Computed values

crystal & space group & case & theory & remark & result \\
\hline
PdAl3 & Pnma & neutral Al vacancy (site 2 of 2), 32-atom cell & HSE06 & - & density of states N(E) averaged over approximately E$_F$ ± 0.4 eV 0.261 states/eV per atom \\
Mo2AsP2 & Cm & - & LDA & - & density of states N(E) averaged over approximately E$_F$ ± 0.4 eV 0.420 states/eV per atom \\
Pt$_9$Pd$_2$Sb & P4/mmm, #123 & gold dopant on a palladium site (AuPd), 1-in-8 replacement & PBEsol & - & density of states N(E) averaged over approximately E$_F$ ± 0.4 eV 1.176 states/eV per atom \\
ZrRuFeSn & P-43m & - & PBEsol & - & density of states N(E) averaged over approximately E$_F$ ± 0.4 eV 0.353 states/eV per atom \\
CaPt$_7$Sb$_2$P$_2$ & I4/mmm, #139 & - & r2SCAN & doubtful: the average over energy may be far from the value at the Fermi level itself, and can even change the other way & density of states N(E) averaged over approximately E$_F$ ± 0.4 eV 0.343 states/eV per atom \\
CdIrSn2 & Cmcm & - & PBEsol & - & density of states N(E) averaged over approximately E$_F$ ± 0.4 eV 0.331 states/eV per atom \\
Y$_4$SeS$_2$ & R$\bar{3}$m, #166 & bromine dopant on a sulfur site (BrS), 1-in-8 replacement & HSE06 & - & density of states N(E) averaged over approximately E$_F$ ± 0.4 eV 0.461 states/eV per atom \\
Ti2MoC2Si & P3m1 & Ge substituting for Si (6-fold site), 1 in 8 & r2SCAN+SOC & - & density of states N(E) averaged over approximately E$_F$ ± 0.4 eV 0.392 states/eV per atom \\
LaN$_2$ & I4/mmm, #139 & neutral lanthanum-site vacancy (VLa), periodic cell with 24 atoms & LAK & - & density of states N(E) averaged over approximately E$_F$ ± 0.4 eV 0.581 states/eV per atom \\
In$_4$N$_2$PAs & P3m1, #156 & neutral indium-site vacancy (VIn) (next to 4 N), periodic cell with 32 atoms & r2SCAN+D4 & - & density of states N(E) averaged over approximately E$_F$ ± 0.4 eV 0.291 states/eV per atom \\
Ge$_3$Si$_5$C$_6$ & Cm, #8 & neutral silicon-on-germanium antisite (SiGe) (next to 2 C), periodic cell with 42 atoms & r2SCAN & - & density of states N(E) averaged over approximately E$_F$ ± 0.4 eV 0.112 states/eV per atom \\
TaAu5 & Amm2 & Zr substituting for Ta, 1 in 6 & r2SCAN+SOC & - & density of states N(E) averaged over approximately E$_F$ ± 0.4 eV 0.492 states/eV per atom \\
Mn$_2$GeS$_4$ & I4$_1$/amd, #141 & arsenic dopant on a sulfur site (AsS), 1-in-16 replacement & optPBE-vdW & - & density of states N(E) averaged over approximately E$_F$ ± 0.4 eV 0.629 states/eV per atom; spin polarization near E$_F$ -46.74 %; total spin moment per cell 14.13 μ_B; maximum spin magnetic moment on a single atom 1.952 μ_B \\
La2Pd4AgGa3 & P-4m2 & - & LDA & doubtful: the k-mesh, or the interpolation on it, may be too coarse & density of states N(E) averaged over approximately E$_F$ ± 0.4 eV 0.574 states/eV per atom \\
La$_2$Au$_3$GaAl$_4$ & P$\bar{4}$m2, #115 & - & HSE06 & - & density of states N(E) averaged over approximately E$_F$ ± 0.4 eV 0.345 states/eV per atom \\
TaIr & Pmma, #51 & hafnium dopant on a tantalum site (HfTa) (site 1 of 2), 1-in-12 replacement & HSE06 & - & density of states N(E) averaged over approximately E$_F$ ± 0.4 eV 0.602 states/eV per atom \\